With MACE-MPA-0 (machine-learned potential), we obtain for Ba3ZnP2O (space group P4/mmm) an E_form of -1.3 eV atom⁻¹.
Calculations on Zr3S2Se2Te2 (space group P3m1) with r²SCAN+D3(BJ) yield an E_form of -1.3 eV atom⁻¹.
With r2SCAN, we obtain for SrLaAgS2Se (space group Cmcm) an E_form of -1.9 eV atom⁻¹.
Calculations on FeNO4 (space group C2) with r2SCAN (remark: doubtful: it includes the strain energy of another functional's geometry) yield an E_form of -0.4 eV atom⁻¹.
With r2SCAN, we obtain for In2Al3N3P2 (space group R3m) an E_form of -0.5 eV atom⁻¹.
Calculations on SrBiFeTiO6 (space group R3) with MS2 (remark: not the ground state; doubtful: it includes the strain energy of another functional's geometry) yield an E_form of -2.3 eV atom⁻¹.
Calculations on ZrSnS4 (space group C2/m) with LDA yield an E_form of -1.1 eV atom⁻¹.
With PBEsol, we obtain for BaPb2Ag3O6 (space group C2/m) an E_form of -0.9 eV atom⁻¹.
With PBEsol, we obtain for Tl6AlGaPtO8 (space group F-43m) an E_form of -1.2 eV atom⁻¹.
With LDA, we obtain for RuPd3 (space group Pm-3m) an E_form of 0.2 eV atom⁻¹.
Calculations on BaGaP2O8 (space group C2/m) with OFR2 (remark: doubtful: it includes the strain energy of another functional's geometry) yield an E_form of -2.3 eV atom⁻¹.
With PBEsol, we obtain for BaSrMg5Cu5 (space group Pmmm) an E_form of 0.0 eV atom⁻¹.
With r²SCAN+rVV10, we obtain for Mo2HfSe6 (space group C2/m) an E_form of -0.9 eV atom⁻¹.
Calculations on Fe5Si (space group P-3m1) with r²SCAN+rVV10 (remark: doubtful) yield an E_form of -0.2 eV atom⁻¹.
With SevenNet-l3i5 (machine-learned potential), we obtain for LiLaRu2O6 (space group P4/mmm) an E_form of -1.6 eV atom⁻¹.
With LDA, we obtain for V3Ir2 (space group P4/mmm) (remark: doubtful: it includes the strain energy of another functional's geometry) an E_form of -0.4 eV atom⁻¹.